crystal, symmetry, experiment, functional, real part of the refractive index, birefringence magnitude
Cl6 Cu1 Pa1, "R3, no. 146", -, "r²SCAN, of the electrons alone, at long wavelengths", 2.051, 0.477
ordered Cs₀.₅K₀.₅MoS₃, "P1, no. 1", -, "r²SCAN, of the electrons alone", 2.341, 0.921
zircon ScVO₄, -, -, "PBEsol, of the electrons alone, at long wavelengths", 2.258, 0.206
Nd2 O6 U1, "P3̄m1, no. 164", -, "r²SCAN, of the electrons alone, at long wavelengths", 2.339, 0.175
C1 Ca1 Cs1 F1 O3, "P6̄m2, no. 187", -, "r²SCAN, of the electrons alone, at long wavelengths", 1.590, 0.106
CuAlTe2, I-42d, refractive index = 3.3 (chalcopyrite), "r²SCAN, of the electrons alone, at long wavelengths", 2.930, 0.005
Cr2 Li1 O8 Tb1, "P4̄n2, no. 118", -, "r²SCAN, of the electrons alone, at long wavelengths", 1.840, 0.044
O6 Sc1 Sr2 Ta1, "C2/m, no. 12", -, "r²SCAN, of the electrons alone, at long wavelengths", 2.072, 0.014
O4 Sb1 Sm1, "P2₁/c, no. 14", -, "r²SCAN, of the electrons alone, at long wavelengths", 2.026, 0.057
Br1 F6 Rb1, "R3̄m, no. 166", -, "r²SCAN, of the electrons alone, at long wavelengths", 1.530, 0.031
Bi1 O4 Ta1, "C2/c, no. 15", -, "r²SCAN, of the electrons alone, at long wavelengths", 2.350, 0.196
O2 Ti1, "P2/m, no. 10", "O2 Ti1 (orthorhombic): refractive index = 2.586 (293 K); O2 Ti1 (rutile, P42/mnm): size of the birefringence = 0.2871 (single crystal, at 589 nm, positive uniaxial)", "r²SCAN, of the electrons alone, at long wavelengths", 2.522, 0.300